Calculated properties

C26H10F2N4S2 (P-1), at 4 GPa by LAK -> CBM effective mass 0.84 m_0
SnMg2S4 (Cmc2_1, No. 36) by r²SCAN -> CBM effective mass 0.48 m_0
C20H13Br2Sb (P-1) by HSE06+D3 (remark: doubtful) -> CBM effective mass 4.08 m_0
Zn6S5Te (C2) by r²SCAN -> CBM effective mass 0.19 m_0
Al2SSe2 (I4_1md, No. 109), under an applied pressure of 2 GPa by GLLB-SC -> CBM effective mass 0.42 m_0
tetragonal strontium tin oxide (I4/mcm, No. 140) by AM05 -> CBM effective mass 0.29 m_0
C3BrN (P2_1/m, No. 11), under an applied pressure of 2 GPa by PBEsol+D3 -> CBM effective mass 0.72 m_0
Zn3Mg3Se2Te4 (P3m1, No. 156) by TASK -> CBM effective mass 0.24 m_0
C10H12N2 (P2_1/c, No. 14), under an applied pressure of 1 GPa by PBEsol+D3(BJ) -> CBM effective mass 1.38 m_0
zinc-blende BeS (F-43m) by GGA-PBEsol -> CBM effective mass 0.36 m_0
C16H6Cl2N4 (P2_1/c, No. 14), under an applied pressure of 4 GPa by HSE06+D3(BJ) -> CBM effective mass 1.62 m_0
orthorhombic lead zirconium oxide by optPBE-vdW -> CBM effective mass 0.39 m_0